{"compound": "α-cristobalite SiO2(101) with 4.9 single silanols per nm²", "system": "etch step (*O)3SiF + HF(g) → (*O)2SiF2 + *OH (HF breaking the Si-O back bond; biaxially strained by +2%), 1.70 nm² cell", "method": "HSE06-D3(BJ)//r2SCAN+rVV10", "remark": "r2SCAN+rVV10 missed its lab check on barriers; a higher saddle may lie on the way", "forward barrier from the adsorbed state [eV]": 1.63, "transition-state energy relative to the separated reactants [eV]": 0.92, "reverse barrier height [eV]": 0.95}
{"compound": "Si(100)-(2×1):OH,H (1 OH + 1 H per dimer, all OH on one side of the row)", "system": "reaction O-H* + O-InMe2* → (O)2InMe* + CH4 (later ligand exchange; following O-H* + InMe3 → O-InMe2* + CH4; the grafted In is bonded to one O and one OH of the surface), 1.18 nm² supercell", "method": "HSE06-D3(BJ)//r2SCAN+rVV10", "remark": "r2SCAN+rVV10 missed its lab check on barriers", "barrier height ΔE‡ [eV]": 1.16, "reverse barrier from the adsorbed products [eV]": 1.29}
{"compound": "β-Si3N4(0001) terminated with 6.0 NH2 and 6.0 NH groups per nm²", "system": "reaction Si-N-H* + Si2Cl6 → Si-N-Si(SiCl3)Cl2* + HCl (next cycle's ligand exchange; following N-H* + SiCl4 → N-SiCl3* + HCl and then N-SiCl3* + NH3 → N-SiCl2(NH2)* + HCl and then N-SiCl2(NH2)* + NH3 → N-SiCl(NH2)2* + HCl and then N-SiCl(NH2)2* + NH3 → N-Si(NH2)3* + HCl; the grafted Si is bonded to one NH of the surface; SiCl3 = trichlorosilyl), 1.50 nm² supercell", "method": "HSE06-D3(BJ)//r2SCAN+rVV10 with a CCSD(T) cluster correction", "remark": "r2SCAN+rVV10 missed its lab check on barriers", "forward barrier from the adsorbed state [eV]": 0.39, "transition-state energy relative to the separated reactants [eV]": -0.66, "reverse barrier from the adsorbed products [eV]": 0.18, "overall barrier for reaction and desorption, taken as the largest uphill energy difference from any earlier to any later state [eV]": 0.53}
{"compound": "hydroxylated α-Al2O3(0001), with 15.3 bridging OH per nm²", "system": "reaction O-H* + ZrBr4 → O-ZrBr3* + HBr (first ligand exchange), 1.37 nm² cell", "method": "HSE06-D3(BJ)//r2SCAN+rVV10", "remark": "r2SCAN+rVV10 missed its lab check on barriers; a higher saddle may lie on the way; no saddle was found", "forward barrier from the adsorbed state [eV]": 1.50}
{"compound": "otherwise H-covered Ge(001)-2×1", "system": "reaction CH3* + H* → CH4(g) (recombinative desorption) at facing atoms of two dimer rows (Ge-CH3 and Ge-H), 2.56 nm² cell", "method": "HSE06-D3(BJ)//r2SCAN+rVV10 with a ωB97M-V cluster correction", "remark": "r2SCAN+rVV10 missed its lab check on barriers", "forward reaction barrier, Ea,fwd [eV]": 2.95}